[r2SCAN meta-GGA] Sm2Pt2O7 pyrochlore: aa component of the lattice thermal conductivity tensor at 300 K (BTE with r2SCAN force constants) = 16.30 W/(m·K), phonon thermal conductivity along b at 300 K from r²SCAN Boltzmann transport calculations = 16.30 W/(m·K), c-axis lattice thermal conductivity at 300 K from the Boltzmann transport equation with r2SCAN = 16.30 W/(m·K), thermal-conductivity-weighted median phonon mean free path at 300 K from r2SCAN BTE calculations = 204.4 nm, directionally averaged lattice thermal conductivity κl at 300 K for a monoisotopic composition (Peierls–Boltzmann equation, r2SCAN) = 16.60 W/(m·K), τ_4ph⁻¹/τ_tot⁻¹ for heat-carrying modes (r2SCAN-BTE, T = 300 K) = 5.7 %
[r2SCAN meta-GGA] AlB2-type MnB2 [P6/mmm]: net magnetic moment μ = 0.0 μB/atom [measured: saturation moment per atom 0.19 μB (per Mn atom, corrected for Mn3B4 impurity)]
[r²SCAN+rVV10] Ag2CdSiSeS3 [Pmn21]: calculated minimum direct energy gap = 1.25 eV
[r2SCAN meta-GGA] CuAu-type CuInS2, temperature: 300: highest principal lattice thermal conductivity (LTC) at 300 K from an r2SCAN phonon BTE calculation = 10.06 W/(m·K), directionally averaged lattice thermal conductivity κl at 300 K for a monoisotopic composition (Peierls–Boltzmann equation, r2SCAN) = 9.63 W/(m·K), τ_4ph⁻¹/τ_tot⁻¹ for heat-carrying modes (r2SCAN-BTE, T = 300 K) = 22.5 %, thermal-conductivity-weighted median phonon mean free path at 300 K from r2SCAN BTE calculations = 179.4 nm, aa component of the lattice thermal conductivity tensor at 300 K (BTE with r2SCAN force constants) = 10.06 W/(m·K), phonon thermal conductivity along b at 300 K from r²SCAN Boltzmann transport calculations = 10.06 W/(m·K) [measured: CuInS2 (chalcopyrite, I-42d): thermal conductivity 0.037 W/(cm K), or 3.7 W/(m K)]
[HSE06 hybrid DFT] Ag2MgGeO4 [I-4]: cell volume per atom = 14 Å3/atom
[r2SCAN meta-GGA] Cu2ZnGeSeS3 [Cm]: aa component of the lattice thermal conductivity tensor at 300 K (BTE with r2SCAN force constants) = 7.85 W/(m·K), phonon thermal conductivity along b at 300 K from r²SCAN Boltzmann transport calculations = 6.84 W/(m·K), c-axis lattice thermal conductivity at 300 K from the Boltzmann transport equation with r2SCAN = 7.05 W/(m·K), thermal-conductivity-weighted median phonon mean free path at 300 K from r2SCAN BTE calculations = 203.0 nm, directionally averaged lattice thermal conductivity κl at 300 K for a monoisotopic composition (Peierls–Boltzmann equation, r2SCAN) = 7.22 W/(m·K), τ_4ph⁻¹/τ_tot⁻¹ for heat-carrying modes (r2SCAN-BTE, T = 300 K) = 13.1 %
[HSE06 hybrid DFT] Na2ZnSi2O6 [C2/c]: calculated minimum direct energy gap = 5.53 eV
[r2SCAN meta-GGA] CdAl4As4S [Cm], (510) surface plane: E_surf = 0.7 J/m^2
[HSE06 hybrid DFT] ZnBeO2 [Pna21], temperature: 300: phonon thermal conductivity in the direction of highest conductivity at 300 K from HSE06 Boltzmann transport calculations = 23.92 W/(m·K), average lattice thermal conductivity without isotope scattering at 300 K from the Boltzmann transport equation using HSE06 = 23.77 W/(m·K), relative contribution of four-phonon processes to the scattering of heat-carrying modes at 300 K, from the Boltzmann transport equation with HSE06 = 3.0 %, mean free path above which phonons carry half of the heat at 300 K (Boltzmann transport, HSE06) = 214.8 nm, a-axis lattice thermal conductivity at 300 K (BTE, HSE06) = 20.38 W/(m·K), κL along b at 300 K (BTE, HSE06) = 23.79 W/(m·K)
[a fit to the RPA's screening (on r²SCAN's bands)] tetragonal AgInSe2: screening wavenumber = 1.17 Å⁻¹
[r2SCAN meta-GGA] BeO [P42/mnm]: E_form = -3.0 eV atom⁻¹ [measured: BeO (α, P63mc): formation enthalpy -145.4 kcal/mol (298 K)]
[r2SCAN meta-GGA] BiTiNbO6 [Pna21], (210) surface plane: E_surf = 0.8 J/m^2